Calculated properties

La6Te4SO (C2/m); PET-MAD-S 1.6 (machine-learned potential) (remark: without LO-TO splitting); ω_max(Γ): 241 cm⁻¹
monoclinic SrCaCdTeO6 (Cm, #8); r²SCAN (remark: without LO-TO splitting); ω_max(Γ): 725 cm⁻¹
trigonal In3NAs2 (P3m1, #156), ε_[0001] = -3%, uniaxial; v2-sregTM; density of states within about 0.2 eV of the Fermi energy: 0.104 states/eV per atom
tetragonal HZO (HfZrO4) (P-4m2, #115); HSE06+BSE; binding energy of the first direct exciton: 0.446 eV; lowest bright exciton energy: 5.623 eV; index of refraction n at a wavelength of 589 nm accounting for electron-hole attraction: 2.308